According to r2SCAN, CaLa3Cu2 in Pmc21 has a R(450 nm) of 51 %, a R(550 nm) of 63 %, a R(633 nm) of 64 % and a R(650 nm) of 64 %. According to r2SCAN, rhombohedral AlPd₆Ba₂P in R-3m has a R(450 nm) of 51 %, a R(550 nm) of 48 %, a R(633 nm) of 48 % and a R(650 nm) of 49 %. At the r2SCAN level, La7Pt5 in C2/m shows a R(450 nm) of 29 %, a R(550 nm) of 55 %, a R(633 nm) of 59 % and a R(650 nm) of 60 %. At the r2SCAN level, tetragonal Al₂RhNiCo₂Mn₂ in P-4m2 shows a R(450 nm) of 46 %, a R(550 nm) of 52 %, a R(633 nm) of 50 % and a R(650 nm) of 50 %.